[PET-OMat-S+D3(BJ) (machine-learned potential)] Ga₃InSe₄ (space group Cm, no. 8): bulk modulus K = 30 GPa
[PBE0@PBE] Li₂N₂Sn (space group P3̄m1, no. 164), (101̄1) slab, t_film = 7.6 Å: calculated smallest direct gap = 2.862 eV
[DFT-PBE] AlCu₂InO₄ (space group P2/m, no. 10), point defect V_{O}× (next to 1 Al and 1 Cu), -0.8% biaxial strain in the (001) plane (hexagonal {0001}), 32-atom supercell: average displacement of first-nearest-neighbor atoms away from the defect site = -0.026 Å, largest displacement of a host atom = 0.436 Å
[DFT (LDA)] L11 PtCu (space group R-3m), (10-10) surface, 5.5 Å film: density of states within about 0.2 eV of the Fermi energy = 0.825 states/eV per atom
[DFT-PBE] AsLi₄P₃Zn₄ (space group P4̄3m, no. 215): formation energy from the elements = -0.55 eV atom⁻¹
[DFT-PBEsol] MoW (space group Imma, no. 74), (001) slab, t_film = 8.9 Å: WF = 4.82 eV
[DFT-PBE] stishovite (SiO2) (space group P42/mnm), (001) surface, 4.0 Å film: CBM depth below vacuum = 4.87 eV [experimental value: SiO2 (amorphous): electron affinity = 0.9 eV (298 K)]
[DFT (LDA)] TiW (space group Cmmm, no. 65), point defect Hf_{Ti}, 12.5% Hf-doped: density of states within about 0.4 eV of the Fermi energy = 1.186 states/eV per atom
[DFT (LDA)] Ni₃Pd (space group Pmmn, no. 59), (100) slab, t_film = 4.1 Å: WF = 5.36 eV
[vdW-DF-cx] GeSi (space group Pmma, no. 51), (100) slab, H-terminated 9.9 Å slab: ionisation energy = 4.58 eV
[DFT (r2SCAN)] GeO₄Si (space group P4̄2₁m, no. 113), (100) slab, t_film = 4.4 Å (remark: doubtful: it includes the strain energy of another functional's geometry): surface energy γ = 0.47 J m-2
[DFT-PBE] Mg₂O₃Zn (space group C2/m, no. 12): length of lattice vector a = 5.245 Å, unit-cell parameter b = 9.078 Å, cell length c = 5.235 Å, ρ = 4.581 g/cm^3, ⟨dNN⟩ = 2.123 Å, angle β between the conventional lattice vectors a and c = 109.6 degrees